First-principles data

Crystal; System; Theory; Remark; Overall migration barrier of the domain wall past the defect in the easier direction [eV]; Overall energy barrier for the domain wall to pass the defect, harder direction [eV]
W-on-Ti substitution at the (101) wall between head-to-tail 90° domains in tetragonal PbTiO₃; charge +2, defect at (0.5, 0.5, 0.5) of the non-polar parent's cell, one defect per 89 Å² of wall; r2SCAN on r2SCAN+rVV10 geometries; "not checked against measurements; the periodic cell distorts the wall's potential step; uncorrected for its images' field, which can attract the wall; a lower bound"; 0.170; 0.278
substitutional nitrogen at the O site in the 180° polarization domain wall lying on (010) in Pca2_1 HfO₂; with the tetragonal pattern kept and the polar layers in register, at -2% biaxial strain across the polar axis, charge -1, defect at (0.25, 0.75, 0.25) of the non-polar parent's cell, 3-fold O site, one defect per 52 Å² of wall, wall moving with oxygen staying in its cation tetrahedron; LDA on r2SCAN+rVV10 geometries; "not checked against measurements; the wall slides freely from some places; uncorrected for its images' field, which can attract the wall"; 0.572; 0.576